## α-Al2O3 (space group R-3c), N on O's site, net spin 1 μB at charge +4 and 0 μB at charge +3
HISS results
remark: it has rearranged away from the named sites; the same atoms are lower as another defect; an unsure charge correction; this method missed its lab check
charge-state transition level (4+/3+) referenced to the VBM: 0.80 eV
charge-state transition level (4+/3+) under the CBM: 8.64 eV

## rutile GeO2 (space group P42/mnm), Rh on Ge's site, in its lowest form at each charge
r2SCAN results
remark: not checked against measurements
charge-state transition level (+/0) referenced to the VBM: 0.25 eV
d(E_T − E_V)/dp, +1/0 level: -1 meV/GPa
shift per unit pressure of the (+1/0) trap depth measured from the conduction band edge, E_C − E_T: 52 meV/GPa

## Ge on S's site in free-standing monolayer 1T-HfS2
dielectric-dependent range-separated hybrid r²SCAN results
remark: such values missed their lab check
charge-state transition level (2+/0) referenced to the VBM: 1.88 eV
charge-state transition level (2+/0) under the CBM: 1.18 eV
(+2/0) transition level referenced to vacuum: -5.62 eV

## 4H-SiC, Re_Si, in its lowest form at each charge
HSE06 results
remark: its two charges lie on unlike sites or axes; not checked against measurements
charge-state transition level (+/0) referenced to the VBM: 1.94 eV
d(E_T − E_V)/dp, +1/0 level: 4 meV/GPa
shift per unit pressure of the (+1/0) trap depth measured from the conduction band edge, E_C − E_T: -2 meV/GPa